Calculated properties

## Ca2 Ge1 Mg1 N1 (P4/mmm)
SOGGA results
formation energy: -0.70 eV per atom

## HgZnTe2 (P63mc)
LDA results
formation energy: -0.26 eV per atom

## C₆H₆N₂O₄Se (Cc)
r²SCAN+D3(BJ) results
formation energy: -0.12 eV per atom

## Ce3 Te4 (I4̄3d)
LDA results
formation energy: -1.34 eV per atom
experiment: formation enthalpy -1140 kJ/mol (calorimetry)

## Al1 H1 P1 Rb1 (P6₃mc)
revTPSS results
formation energy: -0.50 eV per atom

## Cr3AlN2 (P63/mmc)
MS0 results
remark: doubtful: it includes the strain energy of another functional's geometry
formation energy: -0.44 eV per atom

## Cd6HgTe7 (R3m)
PBEsol results
formation energy: -0.33 eV per atom

## IrCo8 (I4/mmm)
r²SCAN results
formation energy: -0.01 eV per atom

## B1 Fe1 Pt2 (Pnma)
r²SCAN results
remark: doubtful: it includes the strain energy of another functional's geometry
formation energy: -0.18 eV per atom

## Ca1 O10 Sn4 Sr1 (P1)
PBEsol results
formation energy: -2.07 eV per atom

## ordered HgTe₀.₅S₀.₅ (P4/mmm)
PET-OMat-S (machine-learned potential) results
formation energy: 0.08 eV per atom

## As1 N3 Pt2 (P2₁)
PET-MAD-S 1.6 (machine-learned potential) results
formation energy: 0.37 eV per atom

## As1 C2 Se1 Zr4 (P6̄m2)
PBEsol results
formation energy: -1.20 eV per atom

## In1 Ni4 Sb1 Sn2 (Pmm2)
r²SCAN results
formation energy: -0.09 eV per atom

## Au1 Ni3 Sn3 (Cm)
optPBE-vdW results
remark: doubtful: it includes the strain energy of another functional's geometry
formation energy: -0.11 eV per atom

## ordered RuSi₀.₅Ge₀.₅ (P2₁)
HSE06 results
formation energy: -0.65 eV per atom

## Ag8 Sn1 (I4/mmm)
BLYP results
remark: doubtful: it includes the strain energy of another functional's geometry
formation energy: 0.10 eV per atom

## V2Pt3S3Se7 (P3m1)
MACE-MPA-0 (machine-learned potential) results
remark: doubtful: it includes the strain energy of another functional's geometry
formation energy: -0.47 eV per atom

## Fe2GaSi (P4/mmm)
WC results
remark: doubtful: it includes the strain energy of another functional's geometry
formation energy: -0.36 eV per atom

## F1 S1 Sc1 (Pmmn)
SevenNet-l3i5+D3(BJ) (machine-learned potential) results
formation energy: -2.80 eV per atom

## Sc4Bi3Se (Cmmm)
PBEsol results
formation energy: -0.94 eV per atom

## V3 W5 (Cmmm)
LDA results
remark: doubtful: it includes the strain energy of another functional's geometry
formation energy: -0.08 eV per atom

## Ni5AgCu4Sb2 (Cm)
SOGGA results
remark: doubtful: it includes the strain energy of another functional's geometry
formation energy: -0.04 eV per atom

## Ru1 Y1 (R3̄m)
PET-OMAD-S (machine-learned potential) results
formation energy: 0.11 eV per atom